Within TASK on r2SCAN geometries, 3C-SiC (F-43m) with Se on 3.12% of the C sites (1.5×10²¹ cm⁻³) (periodic array of neutral dopants, at the undoped r2SCAN lattice, no spin-orbit coupling) (remark: not checked against measurements) is found to have a dopant scattering potential for electrons (rms matrix element times cell volume, between states 1.44 Å⁻¹ apart and 0.00 eV from the band edge) of 170 eV Å³.
the F-43m BP host with carbon incorporated at 1.56% of the boron lattice positions (6.7×10²⁰ cm⁻³) (neutral dopants in a periodic supercell, undoped r2SCAN lattice parameters, without SOC) was studied in HSE06 on r2SCAN geometries (remark: not checked against measurements), where its dopant scattering potential for electrons (rms matrix element times cell volume, between states 0.69 Å⁻¹ apart and 0.04 eV from the band edge) equals 79 eV Å³.
Zn2SnO4 (P4122) with Ge on 12.5% of the Sn sites (1.5×10²¹ cm⁻³) (periodic array of neutral dopants, at the undoped r2SCAN lattice, no spin-orbit coupling) was studied in TASK on r2SCAN geometries (remark: not checked against measurements), where its dopant scattering potential for electrons (rms matrix element times cell volume, between states 0.81 Å⁻¹ apart and 1.69 eV from the band edge) equals 19 eV Å³.